| formula | space group | system | functional | remark | result |
|---|---|---|---|---|---|
| RhSi | Pnma | B bound to the Si vacancy, B adjacent to 6 Rh and 2 Si, including the cost of creating the vacancy, alpha-rhombohedral boron as B source, elemental reservoir for the removed Si | r2SCAN meta-GGA | not checked against measurements | E_sol (no ZPE) 2.03 eV |
| NiSi | Pnma | Cl at an interstitial site (Clᵢ), most stable site, Cl takes a site of Si and pushes that atom out, Cl next to 6 Ni and 3 Si, one Si atom moved from its own site to a site of Ni, host Ni displaced off the lattice sites, Cl taken from Cl2 gas | r²SCAN+rVV10 on rescaled r²SCAN geometries | not checked against measurements; the small cell strains the interstitial, raising its energy | E_sol (no ZPE) 4.57 eV; impurity solution energy after r2SCAN zero-point correction 4.59 eV |
| amorphous sp²-BN | - | one Xe atom, min.-energy site, 1 cell, d(center–nearest atom) = 3.09 Å in pristine glass, min. contact d(Xe···B) = 3.20 Å | r²SCAN+rVV10 | not checked against measurements; the glass is a bond-switching model | gas insertion energy E_ins (w.r.t. the free gas, negative for binding) -0.16 eV; change in zero-point energy on dissolution 0.01 eV |
| TiSi₂ | Fddd | O at an interstitial site (Oᵢ), energetically preferred site, O with 2 Si and 1 Ti neighbors, H₂O as the O source, H₂ released | r2SCAN meta-GGA | not checked against measurements | E_sol (no ZPE) 1.43 eV; E_sol (with ZPE) 1.21 eV |
| an extra Zn atom in amorphous SiOₓ with x = 1.5 | - | charge +1, Fermi level at mid-gap, mean over cells' lowest sites | PBEsol on r²SCAN geometries | not checked against measurements; the glass is a bond-switching model | solution energy relative to bulk Zn 2.93 eV; solution energy relative to an isolated Zn atom 1.34 eV |
| SiO₂ (amorphous) | - | one CH4 molecule, min.-energy site, 1 cell, d(center–nearest atom) = 3.51 Å in pristine glass, min. contact d(H···O) = 2.87 Å | PBE0-D3(BJ) on r²SCAN+rVV10 geometries | not checked against measurements; a learned potential made the glass | gas insertion energy E_ins (w.r.t. the free gas, negative for binding) -0.40 eV |
| WN | Pm-3m | H bound to the N vacancy, H adjacent to 4 W, relative to the defect-free crystal and gas-phase H₂, pure N as reservoir for the removed N | r2SCAN meta-GGA | not checked against measurements | E_sol (no ZPE) 2.05 eV; E_sol (with ZPE) 2.08 eV |
| excess Rb atom in non-crystalline SiO₂ | - | q = +1 e, Fermi level in mid-gap, arithmetic mean over the global-minimum sites of the cells | PBEsol on r²SCAN geometries | not checked against measurements; a learned potential made the glass | solution energy relative to bulk Rb -2.27 eV; solution energy relative to an isolated Rb atom -3.10 eV |
| Al3Sc | Pm-3m | Fe on Al's site, rich limits set by the pure elements or spontaneous vacancies, ignoring other compounds | PBEsol on r²SCAN geometries | not checked against measurements | heat of solution of bulk iron at the Al-rich limit 0.47 eV; heat of solution of bulk iron at the Sc-rich limit -0.16 eV |
| titanium nitride (TiN) | Fm-3m | Au-on-N substitution | RPBE on r²SCAN geometries | not checked against measurements | Au impurity formation energy, referenced to bulk Au and N₂ 7.29 eV |
| Ta2N | P-31m | Mo on Ta's site, rich limits set by the pure elements or spontaneous vacancies, ignoring other compounds | optB86b-vdW on r²SCAN geometries | not checked against measurements | heat of solution of bulk molybdenum at the Ta-rich limit 0.97 eV; heat of solution of bulk molybdenum at the N-rich limit -0.58 eV |
| C₉₆H₅₄ model of a-C:H at 36 at% H | - | one triplet O2 molecule, min.-energy site, 1 cell, d(center–nearest atom) = 2.33 Å in pristine glass, min. contact d(O···H) = 2.41 Å | PBE0-D3(BJ) on r²SCAN+rVV10 geometries | not checked against measurements; the glass is a bond-switching model; the search can miss sites where the gas takes an electron or reacts | gas insertion energy E_ins (w.r.t. the free gas, negative for binding) -0.07 eV |
| fluorosilicate glass (SiOF) with 7% F (modelled as Si36F8O68) | - | one H2 molecule, at one cell's lowest site, centred 3.13 Å from the nearest atom of the undisturbed glass, closest contact H to O 2.97 Å | r²SCAN+rVV10 | not checked against measurements; the glass is a bond-switching model | gas insertion energy E_ins (w.r.t. the free gas, negative for binding) -0.12 eV; change in zero-point energy on dissolution 0.05 eV |
| excess Zn atom in non-crystalline CaMgSi₂O₆ | - | q = +2 e, Fermi level in mid-gap, arithmetic mean over the global-minimum sites of the cells | HSE06 on r²SCAN geometries | not checked against measurements; a learned potential made the glass | solution energy relative to an isolated Zn atom -1.60 eV |
| amorphous SiO₂ network averaging 1/6 OH group per Si atom (model stoichiometry Si₃₆O₇₅H₆) | - | one NH3 molecule, min.-energy site, 1 cell, d(center–nearest atom) = 1.99 Å in pristine glass, min. contact d(N···H) = 1.57 Å | rev-vdW-DF2 on r²SCAN+rVV10 geometries | not checked against measurements; the glass is a bond-switching model | gas insertion energy E_ins (w.r.t. the free gas, negative for binding) -0.69 eV |
| extra Cu atom in OSG (SiCOH) with a CH3:Si ratio of 1:3 | - | q = +1 e, Fermi level in mid-gap, arithmetic mean over the global-minimum sites of the cells | HSE06 on r²SCAN geometries | not checked against measurements; the glass is a bond-switching model | solution energy relative to an isolated Cu atom -1.44 eV |
| porous OSG low-k dielectric (SiCOH) with Si:CH3 = 3:2 (represented by Si₂₇C₁₈O₄₅H₅₄) | - | one CH4 molecule, energetically preferred site in one glass model, centered 2.55 Å from the nearest atom of the unperturbed network, closest approach H–H at 2.34 Å | PBE0-D3(BJ) on r²SCAN+rVV10 geometries | not checked against measurements; the glass is a bond-switching model | gas insertion energy E_ins (w.r.t. the free gas, negative for binding) -0.23 eV |
| silicon-rich amorphous SiN:H containing 13 at.% hydrogen (modeled as Si₅₂N₅₆H₁₆) | - | one H2O molecule, min.-energy site, 1 cell, d(center–nearest atom) = 2.16 Å in pristine glass, min. contact d(H···N) = 1.86 Å | r²SCAN+rVV10 | not checked against measurements; the glass is a bond-switching model; for the intact gas, which may also react with the glass | gas insertion energy E_ins (w.r.t. the free gas, negative for binding) -0.72 eV; change in zero-point energy on dissolution 0.09 eV |
| Ta4N3 | I4/mmm | Ru on N's site, an ordered alloy, the lowest of the inequivalent sites, rich limits set by the pure elements or spontaneous vacancies, ignoring other compounds | RPBE on r²SCAN geometries | not checked against measurements | heat of solution of bulk ruthenium at the Ta-rich limit 5.54 eV; heat of solution of bulk ruthenium at the N-rich limit 5.65 eV |
| single Sn impurity atom in glassy SiOₓ with x = 1.5 | - | q = +2 e, Fermi level in mid-gap, arithmetic mean over the global-minimum sites of the cells | DD-PBE0 on r²SCAN geometries | not checked against measurements; the glass is a bond-switching model | solution energy relative to an isolated Sn atom 1.24 eV |
| MoN | Pnma | substitutional W on the Mo site (WMo) | optB86b-vdW on r²SCAN geometries | not checked against measurements; the perfect host can distort, which makes this less sure | solution energy of W relative to bulk W and bulk Mo 0.36 eV |
| an extra Ag atom in amorphous SiO2 | - | charge -1, Fermi level at mid-gap, mean over cells' lowest sites | DD-PBE0 on r²SCAN geometries | not checked against measurements; a learned potential made the glass | solution energy relative to an isolated Ag atom 3.19 eV |
| NiAl | Pm-3m | Ti on Al's site | PBEsol on r²SCAN geometries | not checked against measurements | solution energy of Ti relative to bulk Ti and bulk Al 0.39 eV |
| amorphous SiCN:H dielectric whose H atomic fraction is 39% (represented by Si₃₆N₂₂C₂₈H₅₄) | - | one CH4 molecule, energetically preferred site in one glass model, centered 2.88 Å from the nearest atom of the unperturbed network, closest approach H–H at 2.37 Å | PBE0-D3(BJ) on r²SCAN+rVV10 geometries | not checked against measurements; the glass is a bond-switching model | gas insertion energy E_ins (w.r.t. the free gas, negative for binding) -0.39 eV |
| Nb₂N | P-31m | Si at an interstitial site (Siᵢ) | RPBE on r²SCAN geometries | not checked against measurements; a lower, disordered structure isn't counted; it pushes an atom of N off its site | solution energy of Si relative to bulk Si 3.20 eV |
| Rh | Fm-3m | B at a vacancy trap site, vacancy creation plus B insertion beside 5 Rh, B₂H₆ dissociating to supply B and give off H₂ | PBEsol on rescaled r²SCAN geometries | not checked against measurements | E_sol (no ZPE) 1.28 eV; impurity solution energy after r2SCAN zero-point correction 0.93 eV |
| one additional Na atom in an sp²-bonded amorphous BN network | - | q = +1 e, Fermi level in mid-gap, arithmetic mean over the global-minimum sites of the cells | PBEsol on r²SCAN geometries | not checked against measurements; the glass is a bond-switching model; the glass settled further in some cells | solution energy relative to bulk Na -1.41 eV; solution energy relative to an isolated Na atom -2.56 eV |
| HfN | Fm-3m | substitutional Mn on the Hf site (MnHf) | PBEsol on r²SCAN geometries | not checked against measurements | solution energy of Mn relative to bulk Mn and bulk Hf 3.14 eV |
| Al₃Ti | I4/mmm | substitutional Pt on the Al site (PtAl), energetically preferred site among the inequivalent ones | r2SCAN meta-GGA | not checked against measurements | solution energy of Pt relative to bulk Pt and bulk Al -0.84 eV |
| excess Cu atom in non-crystalline InGaZnO₄ | - | q = +2 e, Fermi level in mid-gap, arithmetic mean over the global-minimum sites of the cells | r²SCAN+rVV10 on r²SCAN geometries | not checked against measurements; a learned potential made the glass | solution energy relative to bulk Cu -1.00 eV; solution energy relative to an isolated Cu atom -5.14 eV |
| TiC | Fm-3m | substitutional Cu on the Ti site (CuTi), chemical potentials bounded by the elemental phases or spontaneous vacancy formation, competing compounds not considered | PBEsol on r²SCAN geometries | not checked against measurements | heat of solution of bulk copper at the Ti-rich limit 5.24 eV; heat of solution of bulk copper at the C-rich limit 4.57 eV |
| organosilicate glass (SiCOH) with CH3/Si = 1 (Si₂₂C₂₂O₃₃H₆₆ model) | - | one Ne atom, min.-energy site, 1 cell, d(center–nearest atom) = 2.65 Å in pristine glass, min. contact d(Ne···H) = 2.66 Å | r²SCAN+rVV10 | not checked against measurements; the glass is a bond-switching model | gas insertion energy E_ins (w.r.t. the free gas, negative for binding) -0.14 eV; change in zero-point energy on dissolution 0.01 eV |